Simulation summary

Q: What does r2SCAN+rVV10 give for NaNi2O6Te (Ama2, orthorhombic)?
A: The net spin moment is 0.00 Bohr magnetons per atom.

Q: What does r2SCAN+rVV10 give for Br4MgTi (R-3m, rhombohedral)?
A: The average volume per atom is 26.3 Å³/atom.